DFT results

According to HSE06, substitutional Cu on the In site in ordered In$_{0.5}$Al$_{0.5}$P [#115] has a nearest-neighbor Cu-P distance (charge state 0) of 2.35 angstrom, a Cu displacement from the ideal lattice site, charge state 0 of 0.01 angstrom, a nearest-neighbor Cu-P distance (charge state -1) of 2.35 angstrom, a Cu displacement from the ideal lattice site, charge state -1 of 0.01 angstrom, a nearest-neighbor Cu-P distance (charge state -2) of 2.34 angstrom and a Cu displacement from the ideal lattice site, charge state -2 of 0.01 angstrom.